r²SCAN gives Bi₂CoFeO₆ (space group R3, no. 146) a volume of 11.7 Å^3/atom.